DFT results

1. free-standing 6-cation-layer film of hexagonal P-3m1 La2O3 with (0001) faces, indexed on a 3.9 × 3.9 × 6.1 Å cell, 2×2 cell, bare, doped with 1 Al for La per 53 Å² cell, dopants in the middle layers: r2SCAN on r2SCAN+rVV10 geometries (remark: not checked against measurements) solution energy (taking up corundum and giving off hexagonal La2O3) 1.309 eV per Al, magnitude of the doping-induced change in the vacuum-level step 0.55 eV
2. vacuum-separated ZrO2 (001) slab containing 6 cation planes and constructed from the antipolar orthorhombic structure (space group Pbca), indexed on a 10.1 × 5.3 × 5.1 Å cell, bare, doped with 1 Al for Zr and 1 interstitial H per 53 Å² cell, dopants in the outermost cation layer: LDA on r2SCAN+rVV10 geometries (remark: not checked against measurements) Al solution energy with α-Al2O3 and H2O as reactants and monoclinic ZrO2 as product -0.836 eV per Al, E_vac offset change vs. undoped film (dopant-side face − far face) -0.01 eV
3. freestanding GaN thin film with (0001) orientation and 7 cation layers derived from the wurtzite structure (P63mc), 2×2 cell, with 3 × (OH⁻ added on the positive face and H⁺ added on the negative face), doped with 1 Al for Ga per 35 Å² cell, dopants in the outermost cation layer at the polarization's negative face: r2SCAN on r2SCAN+rVV10 geometries (remark: not checked against measurements) solution energy (taking up wurtzite AlN and giving off wurtzite GaN) 0.020 eV per Al
4. vacuum-separated HfO2 (001) slab containing 6 cation planes and constructed from the antipolar orthorhombic structure (space group Pbca), indexed on a 10.0 × 5.2 × 5.0 Å cell, bare, doped with 1 Al for Hf and 1 interstitial H per 52 Å² cell, dopants in the outermost cation layer: r2SCAN on r2SCAN+rVV10 geometries (remark: not checked against measurements) Al solution energy with α-Al2O3 and H2O as reactants and monoclinic HfO2 as product -1.060 eV per Al, E_vac offset change vs. undoped film (dopant-side face − far face) -0.99 eV